clean (100) surface of TiN, full inhibitor layer of 1,2-ethanedithiol (bound by ethanedithiol → C2H5S2* + ½ H2), 1.78 nm² surface unit cell, packing density 3.4 molecules/nm² by rev-vdW-DF2//r²SCAN+rVV10 (remark: r2SCAN+rVV10 missed its lab check on layers' densities and losses) → mean ΔE_r per molecule -1.80 eV, ΔE for re-adding the most weakly bound molecule to the layer -1.72 eV
solid Cu(C4H2Cl6N3)2 (C4H2Cl6N3 has SMILES N=C(N=C([NH-])C(Cl)(Cl)Cl)C(Cl)(Cl)Cl), molecular crystal, SG P-1, 1 f.u./primitive cell by r²SCAN-D4//rev-vdW-DF2 (remark: the same calculation in rev-vdW-DF2 missed its lab check on differences between like compounds; melting and decomposition are ignored; this method overstates metal-organics' vapor pressures, on average over tenfold; a very soft mode may overstate the entropy and pressure) → log10 of the vapor pressure in Pa at 25 °C -7.6, log10 of the vapor pressure in Pa at 200 °C 2.3, log10 of the vapor pressure in Pa at 250 °C 3.9, log10 of the vapor pressure in Pa at 300 °C 5.2, sublimation point at 1 Torr 469 K
HfCl4 on the clean bixbyite In2O3(111) surface, intact molecule, surface coverage 0.56 nm^-2 by ωB97M-V//r²SCAN+rVV10 (remark: not checked against measurements; partly dissociated, with a bond stretched by over 18%; at best metastable, as a reacted form is lower in r2SCAN+rVV10) → adsorption energy, negative when adsorption is favourable -3.02 eV
CH4 on α-cristobalite SiO2(101) with 2.4 trimethylsiloxy and 2.4 OH groups per nm², intact molecule, surface coverage 0.61 nm^-2 by RPBE-D3//r²SCAN+rVV10 (remark: not checked against measurements; one of several forms of this termination) → adsorption energy, negative when adsorption is favourable -0.22 eV
(2×1)-reconstructed Si(100) surface with each dimer capped by one OH and one H and all OH on the same side of the row, band of the Si-H stretch of SiH bonded to three Si (one mode per cell) at the reacting site after the step O-H* + HfCl4 → O-HfCl3* + HCl, 1.2 nm² surface cell by r²SCAN+rVV10 (remark: not checked against measurements; this method's intensities are noisy on Si and Ge, and weak ones by twofold or more; the product may have lower forms) → IR intensity per cell from the dynamic dipole normal to the surface 6.2 km/mol
rhombohedral InGaZnO4 (R3m) with Ta substituting for 11.1% of the In (1.4×10²¹ dopants per cm³), Ga and Zn ordered into separate layers, periodic impurities in the neutral charge state, lattice vectors from r2SCAN before doping, SOC off by TASK on r²SCAN geometries (remark: not checked against measurements; its carriers are neither clearly free nor bound) → electron–dopant scattering potential (rms matrix element × cell volume) for states 0.73 Å⁻¹ apart and 1.51 eV from the band edge 31 eV Å³
an S vacancy near the interface of amorphous HfO2 on monolayer MoS2, 1.5 Å into the monolayer MoS2 from interface 1, total charge +1, reaction: H in the S vacancy → the vacancy + H on a nearby anion by r²SCAN+rVV10 (remark: one path at one site in one model; the products have a lower arrangement; only H's modes are counted; not checked against measurements) → zero-point vibrational energy (ZPVE) correction to the forward barrier height, with H -0.001 eV, zero-point energy of the transition state minus that of the reactant state, with deuterium -0.001 eV, zero-point energy correction to the reverse barrier for hydrogen -0.126 eV, zero-point energy correction to the reverse barrier for deuterium -0.089 eV, zero-point energy contribution to ΔE of reaction, with hydrogen 0.125 eV, zero-point energy correction to the reaction energy, with deuterium 0.088 eV
monoclinic hafnia, substitutional gold impurity at the hafnium site (AuHf), N↑ − N↓ equivalent to 1 μB at q = +2 and 0 μB at q = +1 by DFT-HSE06 (remark: from an extrapolated curve; such values missed their lab check) → lattice relaxation energy in charge state +2, starting from the relaxed structure of charge state +1 0.96 eV, mean number of phonons emitted (Huang–Rhys factor) on relaxing in charge state +2 from the charge +1 geometry 29
rutile-type TiO2 with 1 Hf substituted for Ti per 16 formula units, stress-free, space group Fmmm, the ideal rutile cell's axes a ≤ b, single domain at 0 K and fixed strain by DFT (LDA) (remark: the same calculation in r2SCAN+rVV10 missed its lab check; functionals disagree over twofold along one direction; functionals disagree on whether it's polar; undoped rutile TiO2 comes out much too soft) → avg. static dielectric constant κ 352, static κ along the a axis 266, ε_b(0) 266, c-axis static dielectric constant 520
otherwise H-covered GaN(0001), with one Mg atom in the nearest like top site that isn't bonded to the site, reaction CH3* + H* → CH4(g) (recombinative desorption) at two neighbouring top atoms (Ga-CH3 and Ga-H), H on three top atoms in four, 1.05 nm² cell by HSE06-D3(BJ)//r²SCAN+rVV10 (remark: r2SCAN+rVV10 missed its lab check on barriers; a higher saddle may lie on the way; a lower path may exist; other bonds change too; the surface rearranged as it relaxed) → E_a 2.60 eV, E_a,rev (from adsorbed products) 2.98 eV
first intermediate in the aqueous cleavage of the Si-O bond of Si(OH)3-OSiH3 (a cluster model of SiO2) by two HF, 3 further explicit waters, etchant at 1 mol/L, its parts already together, associative path; at this point: adduct by ωB97M-V/SMD//B3LYP-D4 → Wiberg bond order between the central Si and the leaving O 0.51, IAO partial charge of the central Si 1.91 e, charge of the departing O atom in the intrinsic atomic orbital basis -0.99 e, Wiberg bond index of the newly formed Si–F bond 0.48
amorphous multicomponent oxide with In, Ga and Zn cations in a mole ratio of 4:2:3, Zn atom (bonded to 4 O; to 5 O without the defect; 2.50 Å from the defect) at interstitial H (charge +1; as a hydroxyl; nearest metals Ga at 2.4 Å, Zn at 2.5 Å, In at 2.5 Å, Zn at 2.7 Å and In at 2.7 Å) by HSE06 on r²SCAN geometries (remark: such values missed their lab check; a learned potential made the glass) → ⁶⁷Zn quadrupolar coupling constant C_Q 18.1 MHz
an isolated pair of neutral Co and Cs atoms, lowest electronic state found, positive if the Cs end is positive by scalar-relativistic r²SCAN → dipole moment at a separation of 1.3 Å -0.51 D, dipole moment at a separation of 1.4 Å -0.39 D, dipole moment at a separation of 1.5 Å -0.14 D, dipole moment at a separation of 1.6 Å 0.22 D, dipole moment at a separation of 1.8 Å 5.15 D, dipole moment at a separation of 2 Å 5.75 D
atomic F adsorbed on diamond(100)-(2×1), with one H on each dimer atom, coverage 0.99 per nm², reacted: HF (with H from the surface, unbound) by r²SCAN+rVV10 → minimum F-H distance between adsorbate F and surface H 0.96 Å
SiBr2CH3* on Si-terminated C54-TiSi2(111) by optB88-vdW//rev-vdW-DF2 (remark: the same calculation in rev-vdW-DF2 missed its lab check) → E_f (vs. CH4(g), SiH4(g), HBr(g), H2(g)) -2.35 eV
amorphous In-Ga-Zn oxide (In:Ga:Zn = 1:4:1), O atom (bonded to 4 Ga; 2.89 Å from the defect) at an O vacancy holding one H (charge +1; as H on metal; the missing O was bonded to 3 Ga; nearest metals Ga at 1.8 Å, Ga at 2.3 Å, Ga at 2.8 Å, Ga at 3.0 Å and Ga at 3.1 Å) by DFT-r2SCAN (remark: such values missed their lab check; a learned potential made the glass) → ¹⁷O NMR quadrupolar coupling parameter C_Q 2.77 MHz, EFG asymmetry parameter η 0.66